Task: estimate the r²SCAN with a full core hole result for an O atom (of a hydroxyl; neighbours Ga at 1.83 Å (which has 4 O), Ga at 1.92 Å (5 O); H at 1.013 Å; 1.01 Å from the defect) at interstitial H (charge +1; as a hydroxyl; nearest metals Zn at 2.5 Å, Ga at 2.5 Å, Ga at 2.5 Å, Ga at 2.6 Å and Zn at 2.8 Å) in amorphous gallium zinc oxide with an atomic Ga:Zn ratio of 1:1 (spectral broadening 1 eV, measured ZnO peak used as the energy calibration standard) (remark: not checked against measurements; a learned potential made the glass; includes a lasting rearrangement of the glass).
Answer: peak absorption cross section at the oxygen K edge (1st peak out of 3) 0.79 Mb, O K-edge absorption cross section at the 2nd of 3 peaks 1.33 Mb and O K-edge absorption cross section at the 3rd of 3 peaks 0.99 Mb